formula & space group & system & theory & remark & result \\
\hline
ordered Hf₀.₂₅Ti₀.₇₅ & - & (0001)-oriented film, about 9 Å thick, with Al for the outermost Hf & DFT-LDA & - & electronic density of states near the Fermi level (within about 0.2 eV) 1.627 states/eV per atom; spin polarization near the Fermi level -1.01 %; largest local spin magnetic moment μ_spin 0.094 μB \\
(100)-oriented ordered MoAs₀.₅P₀.₅ surface & Pmn2₁, orthorhombic & 8.2 Å film & WC & - & electronic density of states near the Fermi level (within about 0.2 eV) 0.762 states/eV per atom \\
V3B2 & P4/mbm & - & optB86b-vdW & - & electronic density of states near the Fermi level (within about 0.2 eV) 0.361 states/eV per atom \\
(001)-oriented Si₂C surface & Fd3̄m, cubic & 6.1 Å film & r2SCAN meta-GGA & - & electronic density of states near the Fermi level (within about 0.2 eV) 0.337 states/eV per atom \\
(101)-oriented Ni₂B surface & I4/mcm, tetragonal & 6.5 Å film & GGA-PBE & - & electronic density of states near the Fermi level (within about 0.2 eV) 0.678 states/eV per atom \\
1T-CrTe2 & P-3m1 & sheet, 1 layer & r2SCAN+rVV10 & - & electronic density of states near the Fermi level (within about 0.2 eV) 0.409 states/eV per atom; spin polarization near the Fermi level 50.32 %; largest local spin magnetic moment μ_spin 3.042 μB \\
C54 TiSi2 & Fddd & (100) surface, 4.8 Å film & DFT-LDA & - & electronic density of states near the Fermi level (within about 0.2 eV) 0.621 states/eV per atom \\
Fe2CoPd & P4/mmm & (110) surface, 5.8 Å film & GGA-PBE & - & electronic density of states near the Fermi level (within about 0.2 eV) 0.719 states/eV per atom; spin polarization near the Fermi level -56.04 %; largest local spin magnetic moment μ_spin 2.973 μB \\
FeB-type YNi & Pnma & (001) surface, 8.2 Å film & GGA-PBEsol & - & electronic density of states near the Fermi level (within about 0.2 eV) 0.761 states/eV per atom \\
ordered Ta₀.₅Nb₀.₅SSe & C2/m, monoclinic & two-dimensional structure, 1 layer & DFT-LDA & - & electronic density of states near the Fermi level (within about 0.2 eV) 0.526 states/eV per atom \\
Ru & Fm-3m & (111) surface, 11.0 Å film & GGA-PBEsol & - & electronic density of states near the Fermi level (within about 0.2 eV) 1.296 states/eV per atom \\
VSn₂S₂Se₄ & C2/m, monoclinic & - & GGA-PBEsol & - & electronic density of states near the Fermi level (within about 0.2 eV) 0.585 states/eV per atom; spin polarization near the Fermi level 59.51 %; largest local spin magnetic moment μ_spin 1.291 μB \\
RhCo & P6₃/mmc, hexagonal & - & GGA-PBEsol & - & electronic density of states near the Fermi level (within about 0.2 eV) 1.496 states/eV per atom; Fermi-surface average of v_F 2.973 10⁵ m/s; spin polarization near the Fermi level -11.45 %; VRH shear modulus G 117.1 GPa; E_VRH 299.9 GPa; C11 427.8 GPa \\
zincblende Sn₀.₅Ge₀.₅ & - & - & AM05 & doubtful & electronic density of states near the Fermi level (within about 0.2 eV) 0.043 states/eV per atom \\
AlCu & C2/m & (001) surface, 21.6 Å film & r2SCAN meta-GGA & - & electronic density of states near the Fermi level (within about 0.2 eV) 0.280 states/eV per atom \\
HfWNi₄ & - & (100)-oriented film, about 8 Å thick ({001} on the underlying tetragonal axes) & GGA-PBEsol & - & electronic density of states near the Fermi level (within about 0.2 eV) 0.927 states/eV per atom \\